DFT results

We ran transition-state theory on rev-vdW-DF2//r²SCAN+rVV10 on the reaction [C6H6N]* + HfCl4 → Cl* + [C6H6N]HfCl3 at a full inhibitor layer of aniline (bound by aniline → C6H6N* + ½ H2; 3.5 per nm²) on W(110) with a (2×1) array of threefold-coordinated O adatoms at a coverage of 0.5 ML (10 Pa gas pressure, 1.70 nm² cell) (remark: not checked against measurements; from a constrained structure, not a true saddle; the top may be a constrained point on the way into the layer; with estimated vibrations) and found that its Arrhenius activation energy referenced to the adsorbed state at 250 °C is 1.61 eV, its decadic logarithm of the rate coefficient in s⁻¹ for reaction out of the adsorbed state at 250 °C is -2.8 and its log10 of the reactive sticking coefficient at 250 °C is -17.1.
When the reaction Si2Cl6 → Si(SiCl3)Cl2* + Cl* at a full inhibitor layer of aniline (bound by aniline → C6H6N* + ½ H2; 5.4 per nm²), less one molecule per cell, on bare (111) face of copper (10 Pa gas pressure, 1.48 nm² cell) is calculated with transition-state theory on rev-vdW-DF2//r²SCAN+rVV10 (remark: not checked against measurements; with estimated vibrations), the Arrhenius activation energy referenced to the adsorbed state at 400 °C is 1.86 eV, the decadic logarithm of the rate coefficient in s⁻¹ for reaction out of the adsorbed state at 400 °C is -0.9, the log10 of the back-reaction rate constant in s⁻¹ at 400 °C is -2.0 and the log10(r_fwd / s⁻¹) per site at 400 °C, reverse reaction neglected is -12.4.